Calculated properties

Within PBEsol, half-Heusler ScNiSb in F-43m is found to have a lattice constant a of 6.031 Å, a density of 6.824 g/cm³ and a mean distance to the nearest neighbour of 2.612 Å. As measured, it has a = 6.065 Å (MgAgAs type (half-Heusler)). Mg3ZnSe4 in R-3m was studied in PET-OMat-S (machine-learned potential), where its lowest optical phonon at the zone centre (negative if imaginary) equals 37.32 cm⁻¹. CaPbTi2O6 in Pmm2 (-0.75% uniaxial strain along [010]) was studied in LDA (remark: doubtful: it includes the strain energy of another functional's geometry), where its energy relative to the unstrained cell equals 0.189 meV/atom. Within LDA (VWN), Li6PBi in P-6m2, No. 187 ((0001) in-plane biaxial strain of +1.5%, no out-of-plane cell relaxation) is found to have a calculated band gap of 0.31 eV. CdZn3SeTe3 in Pmm2, No. 25 was studied in Stillinger-Weber (force field), where its volume equals 28.2 Å³/atom. Ba2ScNbO6 in P4/mmm was studied in PBEsol, where its volume equals 13.8 Å³/atom. Within PBEsol+D3(BJ), Na2Pb2Cl3I3 in P-4m2, No. 115 (pressure: 0.5 GPa) (remark: doubtful) is found to have an electron effective mass of 0.41 m_e. Cu2FeGeTe4 in I-42m, No. 121 (pressure: 4 GPa) was studied in rVV10, where its density of states within about 0.2 eV of the Fermi level equals 0.474 states/eV per atom, its spin polarisation near the Fermi level equals -23.26 % and its largest spin moment on one atom equals 2.532 μB.